DFT results

compound, method, remark, "E_ads (vs. isolated atom, negative = bound) [eV]"
one Ru adatom on 0.25 ML S/Pt(111), r²SCAN+rVV10, this method missed its lab check on metal adatoms; the program warned about an electronic state; the added element's arrangement is assumed, -4.246
chromium adatom on aluminum (100), PBEsol, the same calculation in r2SCAN+rVV10 missed its lab check on metal adatoms, -2.865
bismuth adatom on titanium (0001), PBEsol, the same calculation in r2SCAN+rVV10 missed its lab check on metal adatoms; the program warned about an electronic state, -4.473
copper adatom on rhenium (0001), RPBE, the same calculation in r2SCAN+rVV10 missed its lab check on metal adatoms, -2.898